Compound, Symmetry, Case, Theory, Result, measured
chalcopyrite AgAlSe₂, -, -0.5% uniaxial strain parallel to [001], HSE03, onset of strong absorption (10 per μm) 3.602 eV; reflectance at 589 nm 20.53 %; refractive index at 589 nm 2.657; extinction coefficient at 589 nm 0.010; refractive index at 193 nm 2.370; extinction coefficient at 193 nm 1.474, "unstrained AgAlSe2 (chalcopyrite, I-42d): refractive index 2.47"
cubic lanthanum palladium boride (LaPd₃B), Pm3̄m, in the unit cell of YbPd₃B, PBEsol+SOC, density of states within about 0.2 eV of the Fermi level 0.858 states/eV per atom, -
C4SeS5, Pc, at 2 GPa, r2SCAN+D3(BJ)-ATM+SOC, hole mass (harmonic mean over directions) 0.916 m_e, -
brookite TiO₂, Pbca, +1.5% uniaxial strain parallel to [100], PBEsol, mean electron effective mass 1.34 electron masses, "unstrained TiO2 (anatase, I41/amd): electron mass 1 m_e (single crystal)"